Calculated properties

| crystal | symmetry | method | a-axis lattice constant [Å] | unit-cell parameter c [Å] | ρ [g/cm^3] | average nearest-neighbour interatomic distance [Å] | shortest Pb–neighbor distance in the first coordination shell [Å] | longest Pb bond length in the first coordination shell [Å] |
|---|---|---|---|---|---|---|---|---|
| YbPd2Pb2 | I4/mmm | PBEsol | 4.919 | 10.01 | 10.97 | 2.842 | 2.675 | 2.900 |